{"compound": "gaseous Si(OMe)2(OtBu)", "system": "name: (tert-butoxo)dimethoxosilicon", "method": "binary-encounter-Bethe (BEB) theory on G0W0 levels//ωB97X-D3(BJ)", "remark": "not checked against measurements", "peak position of the electron-impact ionization cross section [eV]": 78}
{"compound": "gaseous BMe2(SiCl3)", "system": "name: dimethyl(trichlorosilyl)borane", "method": "binary-encounter-Bethe (BEB) theory on G0W0 levels//ωB97X-D3(BJ)", "remark": "not checked against measurements", "peak position of the electron-impact ionization cross section [eV]": 68}
{"compound": "gaseous SbHMe", "system": "name: hydrido(methyl)antimony", "method": "binary-encounter-Bethe (BEB) theory on G0W0 levels//ωB97X-D3(BJ)", "remark": "not checked against measurements", "peak position of the electron-impact ionization cross section [eV]": 56}
{"compound": "gaseous InH2(NEtMe)", "system": "name: (ethylmethylamido)dihydridoindium", "method": "binary-encounter-Bethe (BEB) theory on G0W0 levels//ωB97X-D3(BJ)", "remark": "not checked against measurements", "peak position of the electron-impact ionization cross section [eV]": 73}
{"compound": "gaseous BH2Et", "system": "name: ethylborane", "method": "binary-encounter-Bethe (BEB) theory on G0W0 levels//ωB97X-D3(BJ)", "remark": "not checked against measurements", "peak position of the electron-impact ionization cross section [eV]": 70}
{"compound": "gaseous SiF3", "system": "name: silicon trifluoride", "method": "binary-encounter-Bethe (BEB) theory on G0W0 levels//ωB97X-D3(BJ)", "remark": "not checked against measurements", "peak position of the electron-impact ionization cross section [eV]": 108}
{"compound": "gaseous Al(SH)3", "system": "name: tris(sulfanyl)aluminium", "method": "binary-encounter-Bethe (BEB) theory on G0W0 levels//ωB97X-D3(BJ)", "remark": "not checked against measurements", "peak position of the electron-impact ionization cross section [eV]": 60}
{"compound": "gaseous SnCl3(NH2)", "system": "name: amidotrichlorotin", "method": "binary-encounter-Bethe (BEB) theory on G0W0 levels//ωB97X-D3(BJ)", "remark": "not checked against measurements", "peak position of the electron-impact ionization cross section [eV]": 68}
{"compound": "gaseous HNsBu2", "system": "name: di-sec-butylamine", "method": "binary-encounter-Bethe (BEB) theory on G0W0 levels//ωB97X-D3(BJ)", "remark": "not checked against measurements", "peak position of the electron-impact ionization cross section [eV]": 73}
{"compound": "gaseous BH2(CF3)", "system": "name: (trifluoromethyl)borane", "method": "binary-encounter-Bethe (BEB) theory on G0W0 levels//ωB97X-D3(BJ)", "remark": "not checked against measurements", "peak position of the electron-impact ionization cross section [eV]": 104}
{"compound": "gaseous Se(NH2)", "system": "name: amidoselenium", "method": "binary-encounter-Bethe (BEB) theory on G0W0 levels//ωB97X-D3(BJ)", "remark": "not checked against measurements", "peak position of the electron-impact ionization cross section [eV]": 62}
{"compound": "gaseous GaCpCl2", "system": "name: dichloro(cyclopentadienyl)gallium", "method": "binary-encounter-Bethe (BEB) theory on G0W0 levels//ωB97X-D3(BJ)", "remark": "not checked against measurements", "peak position of the electron-impact ionization cross section [eV]": 72}
{"compound": "gaseous CH2SiMe3", "system": "name: trimethylsilylmethyl radical", "method": "binary-encounter-Bethe (BEB) theory on G0W0 levels//ωB97X-D3(BJ)", "remark": "not checked against measurements", "peak position of the electron-impact ionization cross section [eV]": 68}
{"compound": "gaseous CH2(SiMe3)2", "system": "name: bis(trimethylsilyl)methane", "method": "binary-encounter-Bethe (BEB) theory on G0W0 levels//ωB97X-D3(BJ)", "remark": "not checked against measurements", "peak position of the electron-impact ionization cross section [eV]": 68}
{"compound": "gaseous (CH2SiCl2)2", "system": "name: 1,1,3,3-tetrachloro-1,3-disilacyclobutane", "method": "binary-encounter-Bethe (BEB) theory on G0W0 levels//ωB97X-D3(BJ)", "remark": "not checked against measurements", "peak position of the electron-impact ionization cross section [eV]": 68}
{"compound": "gaseous InF3", "system": "name: indium trifluoride", "method": "binary-encounter-Bethe (BEB) theory on G0W0 levels//ωB97X-D3(BJ)", "remark": "not checked against measurements", "peak position of the electron-impact ionization cross section [eV]": 117}
{"compound": "gaseous SiF3(OCH2CF3)", "system": "name: trifluoro(2,2,2-trifluoroethoxy)silane", "method": "binary-encounter-Bethe (BEB) theory on G0W0 levels//ωB97X-D3(BJ)", "remark": "not checked against measurements", "peak position of the electron-impact ionization cross section [eV]": 112}
{"compound": "gaseous ClOF", "system": "name: fluorooxochlorine", "method": "binary-encounter-Bethe (BEB) theory on G0W0 levels//ωB97X-D3(BJ)", "remark": "not checked against measurements", "peak position of the electron-impact ionization cross section [eV]": 97}
{"compound": "gaseous SnH(NH2)3", "system": "name: triamidohydridotin", "method": "binary-encounter-Bethe (BEB) theory on G0W0 levels//ωB97X-D3(BJ)", "remark": "not checked against measurements", "peak position of the electron-impact ionization cross section [eV]": 71}
{"compound": "gaseous MgMeCl", "system": "name: chloro(methyl)magnesium", "method": "binary-encounter-Bethe (BEB) theory on G0W0 levels//ωB97X-D3(BJ)", "remark": "not checked against measurements", "peak position of the electron-impact ionization cross section [eV]": 62}
{"compound": "gaseous Zn(OtBu)2", "system": "name: bis(tert-butoxo)zinc", "method": "binary-encounter-Bethe (BEB) theory on G0W0 levels//ωB97X-D3(BJ)", "remark": "not checked against measurements", "peak position of the electron-impact ionization cross section [eV]": 81}
{"compound": "gaseous GeMe3(dmp)", "system": "name: (3-dimethylaminopropyl)trimethylgermane", "method": "binary-encounter-Bethe (BEB) theory on G0W0 levels//ωB97X-D3(BJ)", "remark": "not checked against measurements", "peak position of the electron-impact ionization cross section [eV]": 70}
{"compound": "gaseous TeMe(NiPr2)", "system": "name: (diisopropylamido)(methyl)tellurium", "method": "binary-encounter-Bethe (BEB) theory on Hartree-Fock orbitals with an ωB97M-V threshold", "remark": "not checked against measurements", "peak position of the electron-impact ionization cross section [eV]": 70}
{"compound": "gaseous Se(SiH3)", "system": "name: (silyl)selenium", "method": "binary-encounter-Bethe (BEB) theory on G0W0 levels//ωB97X-D3(BJ)", "remark": "not checked against measurements", "peak position of the electron-impact ionization cross section [eV]": 56}
{"compound": "gaseous Sb(OH)(OiPr)2", "system": "name: hydroxodiisopropoxoantimony", "method": "binary-encounter-Bethe (BEB) theory on G0W0 levels//ωB97X-D3(BJ)", "remark": "not checked against measurements", "peak position of the electron-impact ionization cross section [eV]": 77}
{"compound": "gaseous Se(NH2)(NEt2)", "system": "name: amido(diethylamido)selenium", "method": "binary-encounter-Bethe (BEB) theory on G0W0 levels//ωB97X-D3(BJ)", "remark": "not checked against measurements", "peak position of the electron-impact ionization cross section [eV]": 70}
{"compound": "gaseous S(OH)(OEt)", "system": "name: ethoxo(hydroxo)sulfur", "method": "binary-encounter-Bethe (BEB) theory on G0W0 levels//ωB97X-D3(BJ)", "remark": "not checked against measurements", "peak position of the electron-impact ionization cross section [eV]": 79}
{"compound": "gaseous Zn(NEtMe)", "system": "name: (ethylmethylamido)zinc", "method": "binary-encounter-Bethe (BEB) theory on G0W0 levels//ωB97X-D3(BJ)", "remark": "not checked against measurements", "peak position of the electron-impact ionization cross section [eV]": 76}
{"compound": "gaseous NFCl2", "system": "name: dichlorofluoroamine", "method": "binary-encounter-Bethe (BEB) theory on G0W0 levels//ωB97X-D3(BJ)", "remark": "not checked against measurements", "peak position of the electron-impact ionization cross section [eV]": 83}
{"compound": "gaseous SeCl", "system": "name: selenium monochloride", "method": "binary-encounter-Bethe (BEB) theory on G0W0 levels//ωB97X-D3(BJ)", "remark": "not checked against measurements", "peak position of the electron-impact ionization cross section [eV]": 62}
{"compound": "gaseous ZnMeEt", "system": "name: ethyl(methyl)zinc", "method": "binary-encounter-Bethe (BEB) theory on G0W0 levels//ωB97X-D3(BJ)", "remark": "not checked against measurements", "peak position of the electron-impact ionization cross section [eV]": 77}
{"compound": "gaseous GeEtCl", "system": "name: chloro(ethyl)germanium", "method": "binary-encounter-Bethe (BEB) theory on G0W0 levels//ωB97X-D3(BJ)", "remark": "not checked against measurements", "peak position of the electron-impact ionization cross section [eV]": 64}